Calculated properties

ordered Ta0.5Nb0.5C (I41/amd), (001) surface plane, 6.7 Å thin film by PBEsol → density of states within about 0.2 eV of the Fermi energy 0.385 states/eV per atom
Mo2Ta2C3 (C2/m), (001) surface plane, 10.4 Å thin film by PBEsol → density of states within about 0.2 eV of the Fermi energy 0.419 states/eV per atom
NbPtAu (Cmcm), (001) surface, 11.6 Å film by MS1 → density of states within about 0.2 eV of the Fermi energy 0.836 states/eV per atom
Mn2Ge (P63/mmc) by r2SCAN+SOC → density of states within about 0.2 eV of the Fermi energy 0.445 states/eV per atom, highest spin moment of any atom 3.135 μ_B, magnitude of the largest atomic orbital magnetic moment 0.016 μ_B
Al2CuNi (R3m), (11-20) surface plane, 5.5 Å thin film by LDA (remark: doubtful) → density of states within about 0.2 eV of the Fermi energy 0.701 states/eV per atom
Al2Ta2Hf (P4/mbm) by rMS-RPBEl → density of states within about 0.2 eV of the Fermi energy 0.523 states/eV per atom
CrRb2Cl4 (I4/mmm), (001) surface plane, 7.9 Å thin film by r2SCAN → density of states within about 0.2 eV of the Fermi energy 0.109 states/eV per atom, spin polarisation of the electronic states near the Fermi level 100 %, highest spin moment of any atom 3.642 μ_B
Sn2AsTe (R-3m), (11-20) surface plane, 6.3 Å thin film by v2-sregTM → density of states within about 0.2 eV of the Fermi energy 0.391 states/eV per atom
Pt2FeW (I4/mmm), (100) surface plane, 3.8 Å thin film by vdW-DF-C09 → density of states within about 0.2 eV of the Fermi energy 0.884 states/eV per atom, spin polarisation of the electronic states near the Fermi level -14.37 %, highest spin moment of any atom 2.671 μ_B
PdTeI (P42/mmc), (001) surface, 5.6 Å film by LDA → density of states within about 0.2 eV of the Fermi energy 0.685 states/eV per atom
Ag5ScY4 (P4/mmm), (101) surface plane, 10.3 Å thin film by r2SCAN+rVV10 → density of states within about 0.2 eV of the Fermi energy 0.723 states/eV per atom
ReTa2S5Se (Cm), two-dimensional crystal, number of layers: 2 by rVV10 → density of states within about 0.2 eV of the Fermi energy 0.431 states/eV per atom
Ti2PtSi2 (P4/mbm), (100) surface, 9.3 Å film by PBEsol → density of states within about 0.2 eV of the Fermi energy 0.840 states/eV per atom
CaLi2Ge (Fm-3m) by PBEsol → density of states within about 0.2 eV of the Fermi energy 0.071 states/eV per atom
HfCu2 (I4/mmm), (110) surface, 9.2 Å film by v2-sregTM → density of states within about 0.2 eV of the Fermi energy 0.431 states/eV per atom
CaHfNi2 (P4/mmm) by OFR2 → density of states within about 0.2 eV of the Fermi energy 0.618 states/eV per atom, average vF 4.333 10⁵ m/s